crystal; space group; case; functional; result
UPtSn(10-10) slab; P-62m; 19.0 Å thick film; PBEsol; "average nearest-neighbor distance 2.814 Å; film thickness t from the outermost nuclear positions 17.25 Å; minimum distance between any two atoms 2.732 Å"
SrCuCo2F8(010) slab; Cmmm; 10.8 Å thick film; r²SCAN; "average nearest-neighbor distance 2.032 Å; film thickness t from the outermost nuclear positions 9.742 Å; minimum distance between any two atoms 1.955 Å"
In3GaPAs3(11-20) slab; P3m1; 8.4 Å thick film; HSE06; "average nearest-neighbor distance 2.518 Å; film thickness t from the outermost nuclear positions 7.030 Å; minimum distance between any two atoms 2.414 Å"
BaCrS2(100) slab; P4/nmm; 9.1 Å thick film; PBEsol; "average nearest-neighbor distance 2.527 Å; film thickness t from the outermost nuclear positions 6.998 Å; minimum distance between any two atoms 2.326 Å"
In4AlAs2Sb3(100) slab; Imm2; 8.9 Å thick film; r²SCAN; "average nearest-neighbor distance 2.675 Å; film thickness t from the outermost nuclear positions 7.736 Å; minimum distance between any two atoms 2.433 Å"
Hf2TaMoSi2(100) slab; Pmn2_1; 3.5 Å thick film; r²SCAN; "average nearest-neighbor distance 2.520 Å; film thickness t from the outermost nuclear positions 2.049 Å; minimum distance between any two atoms 2.397 Å"
MnRh5In4(101) slab; P4/mmm; 6.2 Å thick film; r²SCAN; "average nearest-neighbor distance 2.615 Å; film thickness t from the outermost nuclear positions 5.408 Å; minimum distance between any two atoms 2.506 Å"
LiCaGaF6; P312; (11-20) surface, 7.6 Å film; HSE06; "average nearest-neighbor distance 1.877 Å; film thickness t from the outermost nuclear positions 7.027 Å; minimum distance between any two atoms 1.747 Å"
Pt8PdCu2(001) slab; C2/m; 11.8 Å thick film; r²SCAN; "average nearest-neighbor distance 2.653 Å; film thickness t from the outermost nuclear positions 11.08 Å; minimum distance between any two atoms 2.620 Å"
AuAlS2(101) slab; P4_2/m; 8.3 Å thick film; r²SCAN; "average nearest-neighbor distance 2.237 Å; film thickness t from the outermost nuclear positions 7.890 Å; minimum distance between any two atoms 2.113 Å"
GeTe2(110) slab; I-42d; 10.3 Å thick film; PBEsol; "average nearest-neighbor distance 2.624 Å; film thickness t from the outermost nuclear positions 8.198 Å; minimum distance between any two atoms 2.600 Å"
ScCu4P2; -; (11-20) slab, thickness ≈ 8 Å, indices referred to the ordered cell, Au substituted for the outermost Cu; PBEsol; "average nearest-neighbor distance 2.358 Å; thickness between the outermost atoms 7.184 Å; nearest-neighbor distance between a substituted site and the rest of the film 2.322 Å"
PtAu3; -; (110) slab, thickness ≈ 8 Å, indexed as {100} in the underlying cubic cell, Cu substituted for the outermost Au; PBEsol; "average nearest-neighbor distance 2.588 Å; thickness between the outermost atoms 5.570 Å; nearest-neighbor distance between a substituted site and the rest of the film 2.545 Å"
TiGeO4(100) slab; C2/m; 9.3 Å thick film; HSE06; "average nearest-neighbor distance 1.870 Å; film thickness t from the outermost nuclear positions 7.839 Å; minimum distance between any two atoms 1.841 Å"
IrRh3; Pmmm; (110) surface, 4.4 Å film; r²SCAN; "average nearest-neighbor distance 2.603 Å; film thickness t from the outermost nuclear positions 2.177 Å; minimum distance between any two atoms 2.553 Å"
Fe3GaAl(10-11) slab; R-3m; 4.2 Å thick film; PBEsol; "average nearest-neighbor distance 2.383 Å; film thickness t from the outermost nuclear positions 3.271 Å; minimum distance between any two atoms 2.332 Å"
Sc5Pd4Zn; P4/mmm; (110) surface, 4.6 Å film; r²SCAN; "average nearest-neighbor distance 2.664 Å; film thickness t from the outermost nuclear positions 2.423 Å; minimum distance between any two atoms 2.630 Å"
ScZrSnC(11-20) slab; P-6m2; 8.3 Å thick film; r²SCAN; "average nearest-neighbor distance 2.407 Å; film thickness t from the outermost nuclear positions 6.654 Å; minimum distance between any two atoms 2.126 Å"
SrAgZn2In(100) slab; Imm2; 4.3 Å thick film; r²SCAN; "average nearest-neighbor distance 2.741 Å; film thickness t from the outermost nuclear positions 3.140 Å; minimum distance between any two atoms 2.584 Å"
zircon-type HoAsO4(110) slab; -; 10.0 Å thick film; PBEsol; "average nearest-neighbor distance 1.794 Å; film thickness t from the outermost nuclear positions 9.409 Å; minimum distance between any two atoms 1.691 Å"
LiLa2TaO6(11-20) slab; R-3; 5.7 Å thick film; PBEsol; "average nearest-neighbor distance 2.003 Å; film thickness t from the outermost nuclear positions 4.949 Å; minimum distance between any two atoms 1.845 Å"
TiMnIrGe(110) slab; F-43m; 8.4 Å thick film; PBEsol; "average nearest-neighbor distance 2.515 Å; film thickness t from the outermost nuclear positions 6.708 Å; minimum distance between any two atoms 2.487 Å"
CsMnInCl6(11-20) slab; P312; 13.1 Å thick film; HSE06; "average nearest-neighbor distance 2.572 Å; film thickness t from the outermost nuclear positions 12.92 Å; minimum distance between any two atoms 2.290 Å"
Cr2Se2ClI; Pmm2; 2D sheet, 1-layer; r2SCAN+rVV10; "average nearest-neighbor distance 2.506 Å; thickness between the outermost atoms 5.712 Å; a 3.640 Å; lattice parameter b 5.008 Å"